Simulation summary

formula & symmetry & case & functional & share of the lattice thermal conductivity that is tunnelling between modes at 300 K by the Boltzmann equation in a learned potential [%] & share of the heat-carrying phonons' scattering that is by four-phonon collisions at 300 K by the Boltzmann equation in a learned potential [%] & free path beyond which half of the heat is carried at 300 K by the Boltzmann equation in a learned potential [nm] \\
\hline
TiP2S6 & Fdd2 & temperature: 300 & Boltzmann equation in PET-MAD, on a structure that the potential relaxed and DFT didn't & 8 & 15 & 28.5 \\
Ca2BeAs2 & P-6m2, #187 & temperature: 300 & Boltzmann equation in PET-MAD, on a structure that the potential relaxed and DFT didn't & 2 & 9 & 15.9 \\
LaLuO3 & Pnma & temperature: 300 & Boltzmann equation in PET-OMat, on a structure that the potential relaxed and DFT didn't & 16 & 11 & 22.9 \\
CsBaI3 & Pnma, #62 & temperature: 300 & Boltzmann equation in PET-MAD, on a structure that the potential relaxed and DFT didn't & 29 & 11 & 7.4 \\
Cs4UO5 & I4/m, #87 & temperature: 300 & Boltzmann equation in PET-OMat, on a structure that the potential relaxed and DFT didn't & 9 & 27 & 5.5 \\
AgGaS2 & C222 & temperature: 300 & Boltzmann equation in PET-MAD, on a structure that the potential relaxed and DFT didn't & 21 & 24 & 6.9 \\
Sm2MgCuAs3 & P63mc & temperature: 300 & Boltzmann equation in PET-OMat, on a structure that the potential relaxed and DFT didn't & 2 & 6 & 51.2 \\
Li2SrCu2N2 & I4_1/amd, #141 & temperature: 300 & Boltzmann equation in PET-MAD, on a structure that the potential relaxed and DFT didn't & 6 & 9 & 17.2 \\
CaWN2 & P63/mmc & temperature: 300 & Boltzmann equation in PET-MAD, on a structure that the potential relaxed and DFT didn't & 0.0 & 3 & 102.2 \\
SrTeS3 & P21/c & temperature: 300 & Boltzmann equation in PET-MAD, on a structure that the potential relaxed and DFT didn't & 18 & 6 & 12.8 \\
stannite CuZn2GaS4 & - & temperature: 300 & Boltzmann equation in PET-MAD, on a structure that the potential relaxed and DFT didn't & 1 & 17 & 233.2 \\
BaAl2Si2O8 & P321, #150 & temperature: 300 & Boltzmann equation in PET-MAD, on a structure that the potential relaxed and DFT didn't & 7 & 12 & 8.6 \\
Hg2CdTe2I2 & I2_12_12_1, #24 & temperature: 300 & Boltzmann equation in PET-MAD, on a structure that the potential relaxed and DFT didn't & 33 & 24 & 14.7 \\
LuSbO4 & P2/c, #13 & temperature: 300 & Boltzmann equation in PET-MAD, on a structure that the potential relaxed and DFT didn't & 3 & 4 & 41.5 \\
La4GeSiI4 & P-3m1, #164 & temperature: 300 & Boltzmann equation in PET-MAD, on a structure that the potential relaxed and DFT didn't & 2 & 9 & 34.5 \\
LaCuTeS & P2_1/c, #14 & temperature: 300 & Boltzmann equation in PET-MAD, on a structure that the potential relaxed and DFT didn't & 8 & 8 & 22.2 \\
CaBrCl & Pnma & temperature: 300 & Boltzmann equation in PET-MAD, on a structure that the potential relaxed and DFT didn't & 20 & 11 & 10.9 \\
Lu2O3 & Pbcn, #60 & temperature: 300 & Boltzmann equation in PET-MAD, on a structure that the potential relaxed and DFT didn't & 5 & 4 & 66.7 \\
LaScS3 & Pnma, #62 & temperature: 300 & Boltzmann equation in PET-MAD, on a structure that the potential relaxed and DFT didn't & 10 & 6 & 38.1 \\
La2NBrCl2 & C2/m, #12 & temperature: 300 & Boltzmann equation in PET-MAD, on a structure that the potential relaxed and DFT didn't & 22 & 12 & 2.5 \\
RbY(TeO3)2 & P2_1/c, #14 & temperature: 300 & Boltzmann equation in PET-MAD, on a structure that the potential relaxed and DFT didn't & 43 & 18 & 1.4 \\
3R-CuInO2 & - & temperature: 300 & Boltzmann equation in PET-MAD, on a structure that the potential relaxed and DFT didn't & 1 & 8 & 64.2 \\
TlP2N3F2 & Fdd2 & temperature: 300 & Boltzmann equation in PET-OMAD, on a structure that the potential relaxed and DFT didn't & 18 & 13 & 3.7 \\
Rb3Na2ThP3 & C2/m, #12 & temperature: 300 & Boltzmann equation in PET-MAD, on a structure that the potential relaxed and DFT didn't & 20 & 14 & 16.6 \\